[HISS] near-interfacial B_i defect in an a-Al2O3/a-InGa3Zn2O8 stack, 1.4 Å into the amorphous InGa3Zn2O8 from interface 2, bonded to 4 O at charge +3, bonded to 1 Ga + 2 O at charge +1 (remark: one site in one model; a metastable level in HSE06; includes a wider rearrangement of the stack; the defect moves or rebonds away from this site; the same calculation in HSE06 missed its lab check): trap energy ET − EV for the +2/+1 transition, with respect to the a-InGa3Zn2O8 valence band = 1.95 eV
[r²SCAN] near-interfacial O_i defect in an a-HfO2/a-InGa3Zn2O8 stack, 0.1 Å inside amorphous HfO2 from interface 2, 1×Hf + 2×O bonding in charge state +2, 2×Hf + 1×In in charge state -2 (remark: one site in one model; a metastable level in HSE06; the glass itself may hold the carrier; not converged with the cell's size; the same calculation in HSE06 missed its lab check): trap energy ET − EV for the -1/-2 transition, with respect to the a-InGa3Zn2O8 valence band = 0.74 eV